Computed values

Q: What does HSE12s give for a 2D form of 4H-CdBr<sub>2</sub> (thickness of 4 layers)?
A: The calculated smallest direct gap is 4.330 eV and the hole mass (harmonic mean over directions) is 1.715 m_e.
Experimentally, bulk CdBr2 (R-3m) has a band gap of 4.47 eV.

Task: estimate the r2SCAN result for the WCr<sub>4</sub>(110) surface (I4/m) (9.2 Å thick film).
Answer: mean distance to the nearest neighbour 2.372 Å and distance between the film's outermost nuclei 7.986 Å

Q: What does r²SCAN+rVV10 give for Ag<sub>Ti</sub> in TiO<sub>2</sub>-II (substituted fraction x = 1/8)?
A: The substitution energy is 11.6 eV.

Task: estimate the PBEsol result for the HoAsO<sub>4</sub>(110) surface (I4<sub>1</sub>/amd) (10.0 Å thick film).
Answer: largest spin moment on one atom 3.885 μB

Task: estimate the r²SCAN+D3(BJ)-ATM result for Li<sub>2</sub>BrI (Cm) (remark: doubtful).
Answer: hole mass (harmonic mean over directions) 1.252 m_e

Q: What does optPBE-vdW give for a (10-10) thin film of Zr<sub>3</sub>Ir<sub>2</sub>PdAl<sub>3</sub> (thickness t ≈ 12 Å (ordered-cell indices))?
A: The density of states within about 0.2 eV of the Fermi level is 0.690 states/eV per atom.

Q: What does r2SCAN give for the CaAg<sub>4</sub>ZnGa<sub>2</sub>(10-10) surface (R-3m) (5.1 Å thick film) (remark: doubtful)?
A: The density of states within about 0.2 eV of the Fermi level is 0.373 states/eV per atom.

Task: estimate the HISS result for a 2D form of Hf<sub>2</sub>VS<sub>6</sub> (R-3) (thickness 1 layer).
Answer: largest spin moment on one atom 1.067 μB

Q: What does optPBE-vdW give for Ba<sub>2</sub>Cu<sub>4</sub>Zn<sub>5</sub> (C2/m)?
A: The density of states within about 0.4 eV of the Fermi level is 0.455 states/eV per atom.

Task: estimate the PBEsol result for B<sub>C</sub> in V<sub>4</sub>C<sub>2</sub>PS (P-6m2) (substituted fraction x = 1/8).
Answer: substitution energy 0.1 eV

Task: estimate the HSE06 result for the HfNb<sub>2</sub>CN<sub>2</sub>(100) surface (I4mm) (9.4 Å thick film) (remark: doubtful: it includes the strain energy of another functional's geometry).
Answer: surface energy 2.9 J/m²

Q: What does HSE06 give for TiPo (P6<sub>3</sub>/mmc)?
A: The density of states within about 0.4 eV of the Fermi level is 0.556 states/eV per atom.